Calculated properties

According to r²SCAN+rVV10, the etch step *GaBr2 + Br2(g) → *GaBr2-Br + Br (on 1 P), where Br is shared with Ga (Br2 splitting its Br-Br bond; once the site has reacted with 2 Br2) on bare GaP(110) (1.25 nm² cell) (remark: the molecule first splits at other atoms; the saddle covers only a later part of the step) has a Ga-Br distance at the transition state (a bond that the reaction forms) of 2.86 Å and a TS bond distance of the Br–Br bond cleaved in the reaction of 3.65 Å.